DFT results

The reaction O-H* + MoO2Cl2 → O-MoO2Cl* + HCl at a full inhibitor layer of bis(dimethylamino)dimethylsilane (bound by SiMe2(NMe2)2 + H* → SiC4H12N* + C2H7N; 2.0 per nm²), less one molecule per cell, on β-Si3N4(0001) with 6.0 OH and 6.0 NH per nm² (1.50 nm² cell, gas at 10 Pa) was studied in transition-state theory on optB88-vdW//r²SCAN+rVV10 (remark: not checked against measurements; the slab has a lower form; with estimated vibrations), where its log10 of the net rate per site in s⁻¹, ignoring competing reactions (250 °C) equals 0.2, its log10 of the net rate per site in s⁻¹, ignoring competing reactions (400 °C) equals 0.1 and its log10 of the net rate per site in s⁻¹, ignoring competing reactions (550 °C) equals 0.1.
Ti solute in cubic zirconium nitride [Fm-3m] (chemical potentials bounded by the elemental phases or spontaneous vacancy formation, competing compounds not considered) was studied in DFT (r2SCAN) (remark: this method missed its lab check), where its equilibrium activation energy of diffusion by Zr vacancies, from its most stable site (Zr-rich) equals 6.05 eV and its equilibrium activation energy of diffusion by Zr vacancies, from its most stable site (N-rich) equals 3.84 eV.
dissociative ionisation of gas-phase B2Cl4 by electron impact, giving BCl2⁺, neutral BCl2 and 2 outgoing electrons (parent molecule: diboron tetrachloride) was studied in B2GP-PLYP-D3(BJ)//ωB97X-D3(BJ) (remark: not checked against measurements), where its thermochemical threshold energy at 0 K equals 11.57 eV.
An O atom (bonded to 1 In, 1 Ga and 2 Zn; 3.06 Å from the defect) at interstitial H (charge -1; as H on metal; nearest metals Zn at 1.6 Å, Zn at 1.9 Å, Zn at 2.8 Å, Zn at 3.0 Å and In at 3.1 Å) in amorphous mixed oxide of indium, gallium and zinc in the atomic proportions 2:1:3 was studied in DFT (r2SCAN) (remark: such values missed their lab check; a learned potential made the glass; the structure isn't a minimum in HSE06; usually not the lowest form at this charge), where its quadrupole coupling C_Q of ¹⁷O equals -2.57 MHz and its field-gradient asymmetry η equals 0.43.
Within r²SCAN+rVV10//rev-vdW-DF2, the reaction RhCp(CO)2* → Rh(cyclo[CCHCHCHCH])(CO)2* + H* on Rh(111) precovered with 1.3 (Cp) per nm² (slab cell with a surface area of 1.57 nm²) (remark: the same calculation in rev-vdW-DF2 missed its lab check on clean surfaces' barriers; it may split as it lands; the barrier may be too high, as the path starts above the reactants' lowest state; the slab's lower magnetic state isn't used) is found to have an activation barrier from the adsorbed reactant of 0.55 eV.
Within ωB97M-V//PBE0-D3(BJ), the gas-phase reaction Al(NEt2)3 → AlH(NEt2)2 + EtN=CHMe (remark: not checked against measurements) is found to have a reaction enthalpy at 298 K of 148.2 kJ/mol, a Gibbs energy of reaction at 298 K and 1 bar of 89 kJ/mol, a Gibbs energy of reaction at 500 K and 1 bar of 46 kJ/mol and a Gibbs energy of reaction at 700 K and 1 bar of 3 kJ/mol.
An O atom (bonded to 1 Ga and 2 Zn; 2.65 Å from the defect) at interstitial H (charge -1; as H on metal; nearest metals Ga at 1.6 Å, Ga at 2.5 Å, Zn at 2.8 Å, Zn at 2.9 Å and Zn at 3.4 Å) in amorphous mixed oxide of indium, gallium and zinc in the atomic proportions 1:3:2 was studied in LAK on r²SCAN geometries (remark: such values missed their lab check; a learned potential made the glass; usually not the lowest form at this charge; includes a lasting rearrangement of the glass), where its quadrupole coupling C_Q of ¹⁷O equals 4.16 MHz.
the gas-phase reaction BaEt2 → BaHEt + C2H4 was studied in transition-state theory on r²SCAN-D4//PBE0-D3(BJ) (remark: not checked against measurements; the saddle lies below the separated products), where its log10 of the high-pressure rate constant in s⁻¹ (200 °C) equals 4.7, its log10 of the high-pressure rate constant in s⁻¹ (300 °C) equals 6.2 and its log10 of the high-pressure rate constant in s⁻¹ (400 °C) equals 7.3.
F-substituted TaSi2(10-12) (Si-terminated, one Si → F, site depth 1.9 Å) (off-site relaxation of F) was studied in r²SCAN+rVV10 on rescaled rev-vdW-DF2 geometries (remark: the same calculation in rev-vdW-DF2 missed its lab check on pure metals), where its substitution energy (F taken from gaseous HF minus ½ H2, Si returned to solid Si) equals 1.54 eV and its segregation energy (from the like site 4.2 Å deep, negative if this site is favored) equals -1.48 eV.
Within hybrid DFT (HSE06), an oxygen interstitial in sellaite (magnesium fluoride) (remark: a lower state may be missing; the guest may have taken a host atom's site; this method missed its lab check) is found to have a lowest stable charge of -2 e.
Si–N bond cleavage by HF together with H3O⁺ in the silicon nitride cluster model Si(NH2)3-NHSiH3 in aqueous solution (associative reaction path, 1 M etchant as a preformed complex, 3 added explicit waters) was studied in ωB97M-V/SMD//B3LYP-D4 (remark: this method missed its lab check; probably overstates the barrier, as another protonated group would leave first; another path, with a much lower barrier, may be taken instead; ωB97M-V's Si-N barriers are far below those from measured etch rates), where its Gibbs energy barrier at 25 °C (largest rise from the reactants or any minimum reached first) equals 55.9 kJ/mol and its log10 of the Eyring rate per bond in s⁻¹ (25 °C, 1 mol/L of preassociated etchant) equals 3.0.
Within DFT (r2SCAN), an In atom (bonded to 4 O; 3.82 Å from the defect) at an O vacancy (charge 0; the missing O was bonded to 2 In and 1 Ga; nearest metals Ga at 1.5 Å, In at 1.8 Å, Zn at 3.2 Å, In at 3.3 Å and Zn at 3.4 Å) in amorphous mixed oxide of indium, gallium and zinc in the atomic proportions 5:1:6 (remark: not checked against measurements; a learned potential made the glass; includes a lasting rearrangement of the glass; with the core hole its sign may differ) is found to have an initial-state In 1s binding-energy shift (relative to its element's mean in the defect-free film) of 0.43 eV and an initial-state In 1s binding-energy shift (relative to the same atom without the defect) of -0.15 eV.
A substitutional tin impurity at the tellurium site in α-arsenic tritelluride (Wyckoff letter i, multiplicity 4, bonded to 3 As, mean bond length 2.80 Å) was studied in r²SCAN+rVV10 with HSE06 band edges (remark: spin-orbit coupling matters here, and is left out; a charge may not be stable; this method missed its lab check), where its transition level above valence band (0/-1) equals 0.32 eV, its transition level below conduction band (0/-1) equals 0.44 eV, its transition level above valence band (-1/-2) equals 0.47 eV and its transition level below conduction band (-1/-2) equals 0.29 eV.
N on O's site in ZrSiO4 [I41/amd] (charge 0, spin 1/2, about Cs symmetry, nucleus: O with 1 Si at 1.63 Å and 2 Zr at 2.13 to 2.27 Å, 3.07 Å from the atom with the most spin, mean of 2 alike) was studied in PBEsol on HSE06 geometries, where its isotropic ¹⁷O hyperfine coupling a equals -1.15 MHz, its axial ¹⁷O hyperfine coupling b (A∥ = a + 2b) equals -1.97 MHz, its quadrupole coupling eQVzz/h of ¹⁷O equals -2.39 MHz and its net spin on the atom (in its Voronoi cell) equals 0.012 electrons.
Within optB88-vdW//PBE0-D3(BJ), the gas-phase reaction BHCl2 → BCl + HCl (remark: not checked against measurements) is found to have a reaction enthalpy at 298 K of 351.1 kJ/mol.
An O atom (neighbours Ga at 1.85 Å (which has 4 O), Ga at 1.89 Å (4 O), Zn at 2.03 Å (4 O); 2.53 Å from the defect) at an O vacancy (charge +2; the missing O was bonded to 1 In, 1 Ga and 1 Zn; nearest metals Zn at 2.4 Å, In at 2.5 Å, Ga at 2.7 Å, Zn at 3.0 Å and In at 3.2 Å) in underdense amorphous InGaZnO4 of density 5.53 g/cm³ was studied in DFT (r2SCAN) (remark: not checked against measurements; a learned potential made the glass; without the cell's charged background, about 0.2 eV higher per unit of positive charge; with the core hole its sign may differ), where its initial-state O 1s binding-energy shift (relative to its element's mean in the defect-free film) equals 1.20 eV and its initial-state O 1s binding-energy shift (relative to the same atom without the defect) equals 0.67 eV.
an extra Cu atom in organosilicate glass (SiCOH) with CH2 as a quarter of its bridges (total charge +2, EF halfway between the band edges, sample mean over cells with the metal at each cell's lowest-energy site) was studied in DD-PBE0 on r²SCAN geometries (remark: not checked against measurements; the glass is a bond-switching model; an electronic state is unsure; this method may prefer other sites), where its solution energy (against a free Cu atom) equals 1.80 eV.
A substitutional platinum impurity at the silicon site in cubic nickel disilicide [Fm-3m] was studied in LAK + defect scattering theory (remark: not checked against measurements; the real crystal may never be dilute in its defects), where its residual resistivity in the dilute limit equals 17.8 μΩ cm per at.%.
A substitutional manganese impurity at the silicon site in orthorhombic disilicon dinitride oxide [Cmc21] (charge-state-specific ground-state geometry) was studied in DD-r²SCAN (remark: the supercell may bias an open shell's anisotropy; not checked against measurements), where its slope of the formation energy with tensile biaxial strain in the (001) plane (charge -1, Fermi level at the valence band top) equals -198 meV/% and its slope of the formation energy with tensile strain under uniaxial stress along [100] (charge -1, Fermi level at the valence band top) equals -91 meV/%.
A carbon interstitial in cubic scandia (using elemental reference phases for the atomic chemical potentials) was studied in hybrid DFT (HSE06) (remark: a lower state may be missing; not checked against measurements), where its formation energy with Fermi level in mid gap equals 4.62 eV, its most stable charge with Fermi level in mid gap equals 2 e, its formation energy with Fermi level at valence band top (charge +4) equals -6.62 eV, its formation energy with Fermi level at valence band top (charge +2) equals -1.10 eV, its formation energy with Fermi level at valence band top (charge +1) equals 2.25 eV and its formation energy with Fermi level at valence band top (charge 0) equals 6.07 eV.
a 2-atom Cu cluster on α-cristobalite SiO2(101) at 4.9 F nm⁻² (most favorable adsorption geometry found, cluster unreacted with the surface) was studied in rev-vdW-DF2 (remark: the same calculation in r2SCAN+rVV10 missed its lab check), where its binding energy per atom against isolated adatoms (positive if bound) equals 1.15 eV, its energy to detach one atom as an isolated adatom equals 2.31 eV, its energy per atom relative to the bulk metal equals 2.30 eV and its binding energy per atom against free atoms (positive if bound) equals 1.30 eV.
The reaction O-Hf(NEtMe)3* + H2O → O-Hf(NEtMe)2(OH)* + HNEtMe (co-reactant's ligand exchange; following O-H* + Hf(NEtMe)4 → O-Hf(NEtMe)3* + HNEtMe; the grafted Hf is bonded to two O and one OH of the surface) on hydroxylated ZrO2 (monoclinic) (001), 7.5 bridging OH/nm^2 (in-plane supercell area 1.07 nm²) was studied in transition-state theory on HSE06-D3(BJ)//r²SCAN+rVV10 (remark: r2SCAN+rVV10 missed its lab check on barriers; a higher saddle may lie on the way; the barrier may be largely the molecule's release from another site), where its log10 of the rate constant of crossing the barrier in s⁻¹ (from the adsorbed state, 300 °C) equals 5.8 and its log10 of the rate constant of crossing the barrier in s⁻¹ (from the adsorbed state, 400 °C) equals 6.7.
Within PBEsol on r²SCAN geometries, Mo at an Ti site in a-Ti35Al15N50 (mean across local environments, one per site) (remark: not checked against measurements; a learned potential made the glass) is found to have a substitution energy (against bulk Mo and bulk Ti) of 2.33 eV.
the gas-phase dissociation SbMe2(SMe)⁺ → SbMe2 + SMe⁺ was studied in ωB97M-V//ωB97X-D3(BJ) (remark: not checked against measurements), where its dissociation energy at 0 K equals 3.81 eV.